V2MoO8 [Cmm2]
functional: r2SCAN+rVV10
electron density-of-states effective mass: 1.7 m_0
electron effective density of states (Nc) at 300 K: 5.6e+19 per cm³
energy difference between the first and second conduction bands: 1.16 eV
effective mass (holes): 2.1 m_0
m_dh*: 4.7 m_0
VB effective density of states at 300 K: 2.6e+20 per cm³

Zn2AuAgCu [Cmcm]
functional: r²SCAN
Cu 3d projected DOS at the Fermi level (states/eV per Cu atom): 0.087
Ag 4d projected DOS at the Fermi level (states/eV per Ag atom): 0.035
Au 5d projected DOS at the Fermi level (states/eV per Au atom): 0.055
Zn 3d projected DOS at the Fermi level (states/eV per Zn atom): 0.005

Mn4HfGe6 [Fmm2]
functional: r²SCAN
magnetic moment per atom: 0.00 μB/atom

K6Na2MnW6O24·12H2O [R-3m]
functional: r2SCAN+U
formation energy per atom: -1.71 eV atom⁻¹

PaPdKTe3 [Cmcm]
functional: r2SCAN+rVV10
K 3p orbital occupancy per atom: 6.0
occupied K 3p band centre relative to the VBM: -14.51 eV
Pd 4d orbital occupancy per atom: 9.4
occupied Pd 4d band centre relative to the VBM: -2.54 eV
Pa 6d orbital occupancy per atom: 3.0
Pa 5f orbital occupancy per atom: 1.7

Sn3Te2Se [P-3m1]
functional: r2SCAN+rVV10
NN Sn–Se separation: 3.02 Å
NN Sn–Te separation: 3.15 Å

C14H13N3OS [P-1]
functional: r2SCAN+rVV10
formation energy per atom: -0.09 eV atom⁻¹

RhNaRb2H6 [P-3m1]
functional: r²SCAN
volume per atom: 17.8 A^3/atom

AgCuY2 [Amm2]
functional: r²SCAN
N(E_F): 0.86 per eV per atom

Ca4AsNTe [Cmcm]
functional: r2SCAN+rVV10
convex hull distance ΔE_hull: 8 meV/atom
cohesive energy of the solid: 4.24 eV atom⁻¹
calculated density: 3.67 g/cm^3
DFT+SOC formation energy: -1.489 eV atom⁻¹

CrWV2 [Fm-3m]
functional: r²SCAN
N(E_F) with SOC: 0.72 per eV per atom
cohesive energy with SOC: 5.06 eV atom⁻¹

CuSr2SbP [Cmc21]
functional: r2SCAN+rVV10
P 3p orbital occupancy per atom: 4.7
E_F-referenced center of mass of the occupied P 3p partial DOS: -1.99 eV

Ga9Pd3Sr2 [C2/c]
functional: r²SCAN
NN Pd–Ga separation: 2.64 Å
NN Sr–Ga separation: 3.11 Å

Cu2Ni3La [P6/mmm]
functional: r²SCAN
optical reflectivity R at 450 nm: 51 %
optical reflectivity R at 550 nm: 58 %
optical reflectivity R at 633 nm: 60 %
optical reflectivity R at 650 nm: 62 %

SnRh2Ca [P4/mmm]
functional: r²SCAN
N(E_F): 0.21 per eV per atom

OsAgLiBr6 [P-31c]
functional: r2SCAN+rVV10
in-plane (ab) hole effective mass: 2.9 m_0
hole effective mass along [001]: 6.0 m_0

Ta2NiBa3O9 [P-3m1]
functional: r2SCAN+U shifted to the HSE06 gap
threshold energy for direct absorption of 1 per micrometer: 5.21 eV
calculated onset–gap separation (E_onset − E_gap): 0.27 eV
threshold energy for direct absorption of 10 per micrometer: 5.45 eV
direct absorption coefficient at 589 nm: 0.00 per μm
ideal PCE at 0.5 μm absorber thickness (direct transitions only): 0.0 %

Ga2Rh2Sr [I4/mmm]
functional: r²SCAN
volume per atom: 19.2 A^3/atom

NaIn3F6 [Fm-3m]
functional: r2SCAN + spin-orbit coupling
spin splitting of the valence band: 0.00 meV
k-linear spin-splitting coefficient of the valence band: 0.00 eV Å
CB spin splitting: 0.00 meV
CB spin-splitting coefficient α: 0.00 eV Å

TaCa5N4F2 [Amm2]
functional: r²SCAN
K/G: 2.06
speed of sound (longitudinal): 5.38 km/s
v_t: 2.92 km/s
Debye-averaged speed of sound: 3.26 km/s
θ_Debye: 384 K
lower limit of lattice thermal conductivity: 0.98 W/m-K

Ni2LuGe2 [I4/mmm]
functional: r²SCAN
absorption cross section per unit volume of a small sphere in water from 400 to 700 nm: 20 μm²/μm³
absorption cross section per unit volume of a small sphere in water from 700 to 1350 nm: 7.5 μm²/μm³

CrScB4 [Pbam]
functional: r²SCAN
11 component of the elastic stiffness tensor in Voigt notation: 532 GPa
12 component of the elastic stiffness tensor in Voigt notation: 110 GPa
13 component of the elastic stiffness tensor in Voigt notation: 64.0 GPa
22 component of the elastic stiffness tensor in Voigt notation: 525 GPa
23 component of the elastic stiffness tensor in Voigt notation: 70.9 GPa
33 component of the elastic stiffness tensor in Voigt notation: 429 GPa

Pt7HfCa2As3 [I-4m2]
functional: r²SCAN
ε_2 at 0.5 eV excluding the intraband (Drude) term: 27
ε_2 at 0.75 eV excluding the intraband (Drude) term: 32
ε_2 at 1 eV excluding the intraband (Drude) term: 30
ε_2 at 1.25 eV excluding the intraband (Drude) term: 27
ε_2 at 1.5 eV excluding the intraband (Drude) term: 25
ε_2 at 2 eV excluding the intraband (Drude) term: 18

BaRh4Si4 [I4/m]
functional: r²SCAN
16 component of the elastic stiffness tensor in Voigt notation: -11.9 GPa

Tl2Ta2HP7O24 [P21/m]
functional: HSE06
calculated smallest direct gap: 4.46 eV
calculated electronic band gap E_g with SOC included: 4.22 eV
calculated min. direct gap (incl. SOC): 4.38 eV

PtPd5As [P4/mmm]
functional: r²SCAN
avg. Bader charge (Pd): 0.00 e
avg. Bader charge (Pt): -0.31 e
avg. Bader charge (As): 0.29 e

YLaCs2Se4 [P-3m1]
functional: r2SCAN+rVV10
volume per atom: 33.8 A^3/atom

Cr4AuSe8 [F-43m]
functional: r²SCAN
N(E_F) with SOC: 0.45 per eV per atom

TcO2F [Imma]
functional: r²SCAN
Tc 4d projected DOS at the Fermi level (states/eV per Tc atom): 1.11
O 2p projected DOS at the Fermi level (states/eV per O atom): 0.27
F 2p projected DOS at the Fermi level (states/eV per F atom): 0.069

Sb3NS3 [P63/m]
functional: r2SCAN+rVV10
in-plane (ab) hole effective mass: 6.1 m_0
hole effective mass along [001]: 0.088 m_0

ZnTiHf [P4/mmm]
functional: r²SCAN
average interband contribution to Im(ε) in the 800–2500 nm range: 25

MnGe2F6 [C2/c]
functional: r2SCAN+U
VB effective density of states at 300 K: 3.1e+20 per cm³
separation of the two highest valence bands in the VBM spin channel: 0.00 eV
absolute energy difference between the majority- and minority-spin VBMs: 0.58 eV